Computed values

With HSE06 (partly with r2SCAN force constants) + T-matrix and Boltzmann transport, we obtain for a Ca-for-C substitution (Ca_{C}) in 4H-silicon carbide (4H polytype, hexagonal (h) C site, charge +2, Ca relaxed off the site, no free-carrier scattering, averaged over directions) (remark: the same calculation in r2SCAN missed its lab check on dopants that give free carriers; the defect's scattering is probably a little low; may not be converged in the phonon mesh; rough, as its electronic state depends on the k-points) a lattice thermal conductivity at 300 K (1e17 defects/cm³) of 467 W/(m K), a lattice thermal conductivity at 300 K (1e18 defects/cm³) of 435 W/(m K), a lattice thermal conductivity at 300 K (1e19 defects/cm³) of 316 W/(m K) and a lattice thermal conductivity at 300 K (1e20 defects/cm³) of 148 W/(m K).